Simulation summary

cubic RuAl (Pm$\bar{3}$m), aluminum-site silicon, chemical potentials bounded by the elemental phases or spontaneous vacancy formation, competing compounds not considered | PBEsol on r2SCAN geometries (remark: not checked against measurements) | solution energy of Si under Ru-rich conditions, relative to bulk Si: -1.88 eV | solution energy of Si under Al-rich conditions, relative to bulk Si: -0.63 eV